DFT results

Calculations on hexagonal Co3Re [P63/mmc, no. 194] (at the lattice parameters of ReIr3) with LDA+SOC yield a magnetic moment of 0.44 μB per atom.

Calculations on tetragonal Co3Mn2NiRu2 [P-4m2, no. 115] with DFT (PBEsol) yield a magnetic moment of 0.55 μB per atom.

Calculations on rhombohedral B2BaHfO6 [R-3, no. 148] with MACE-MPA-0+D3(BJ) (machine-learned potential) yield a lowest optical phonon at the zone centre (negative if imaginary) of 74.15 cm⁻¹.

Calculations on tetragonal Ba2GeO6Ta [P4/mmm, no. 123] with HSE06 hybrid DFT yield a computed band gap of 0.00 eV.

With PBEsol+DMFT, we obtain for tetragonal Ag8Ti [I4/mmm, no. 139] a largest lasting moment of a d shell in the paramagnet of 1.018 μB, a largest instantaneous moment of a d shell of 1.886 μB and a mass enhancement of the quasiparticles of 1.595.

Calculations on SrPbLa2CoTe2O12 [R3] with r2SCAN+rVV10 yield an electron effective mass of 3.78 electron masses.

With r2SCAN+D3(BJ), we obtain for monoclinic BiS2Sb3Se2Te2 [Cm, no. 8] (remark: doubtful: the gap is so narrow that the bands may be crossed or inverted) a computed band gap of 0.06 eV.

Calculations on monoclinic Ag2InSb [P21/m, no. 11] with r2SCAN+rVV10 yield a density of states within about 0.2 eV of the Fermi level of 0.334 states/eV per atom.